Computed values

TiIrZn (11-22) [P63/mmc]; r2SCAN meta-GGA; vacuum work function 4.20 eV
HfTa2Si6 [C222], (130) surface; r2SCAN meta-GGA; vacuum work function 4.14 eV
alpha-titanium (11-20) [P63/mmc]; r²SCAN+rVV10; vacuum work function 3.30 eV; vs observed: Ti (hcp, P63/mmc): work function 4.33 eV
Nb6RhAu (210) [Pm-3]; r2SCAN meta-GGA; vacuum work function 4.12 eV
Zr3NiB3 (130) [Cmcm], ISPIN = 1; r2SCAN meta-GGA; vacuum work function 3.89 eV
NdZrIr [P4/nmm], (001) surface; r2SCAN meta-GGA; vacuum work function 2.67 eV
Fe17Ni12 [I-43m], (110) surface; r2SCAN meta-GGA; vacuum work function 4.36 eV
Pd5InP (113) [P4/mmm]; r2SCAN meta-GGA; vacuum work function 4.64 eV
Sc2Co5GaB2 [P4/mbm], (100) surface; r2SCAN meta-GGA; vacuum work function 3.86 eV
CaPtZn2 (010) [Cmcm]; r2SCAN meta-GGA; vacuum work function 2.78 eV
Zr5Se4 [I4/m], (120) surface; r2SCAN meta-GGA; vacuum work function 3.33 eV
orthorhombic dichromium boride (011), ISPIN = 1; r2SCAN meta-GGA; vacuum work function 4.27 eV; vs observed: Cr2B (Fddd): work function 2.46 eV (extrapolated to 0 K from linear high-temperature dependence)
NiRhAs (111) [P4/nmm], ISPIN = 1; r2SCAN meta-GGA; vacuum work function 4.92 eV
Lu4GeSe3 (100) [I4/mmm]; r2SCAN meta-GGA; vacuum work function 2.85 eV
La5Pt4 (201) [C2/m]; r2SCAN meta-GGA; vacuum work function 2.82 eV
beta-Nb2N [P-31m], (20-21) surface; DFT (PBEsol); vacuum work function 3.52 eV
Cr4Re (100) [I4/m]; r2SCAN meta-GGA; vacuum work function 4.14 eV
HoCd [Pm-3m], (110) surface; r2SCAN meta-GGA; vacuum work function 3.75 eV
CsCl-type LaTl (211); r²SCAN+rVV10; vacuum work function 3.03 eV
InHf4N3 [P63/mmc], (10-12) surface; DFT-LDA; vacuum work function 3.49 eV
PrCo2Ge2 [I4/mmm], (105) surface; r2SCAN meta-GGA; vacuum work function 3.55 eV
Ca3Cu8Sn4 (21-30) [P63mc]; r2SCAN meta-GGA; vacuum work function 3.28 eV
Ni8Si (211) [I4/mmm]; r2SCAN meta-GGA; vacuum work function 4.43 eV
Hf3O [R-3c], (10-10) surface; r²SCAN+rVV10; vacuum work function 3.29 eV